| Crystal | Symmetry | Method | Mean Bader basin volume (Hf) [Å³] | Mean Bader basin volume (Ni) [Å³] | Mean Bader basin volume (P) [Å³] |
|---|---|---|---|---|---|
| tetragonal Ni5HfP | P4/mmm, #123 | r²SCAN | 12.0 | 12.1 | 13.0 |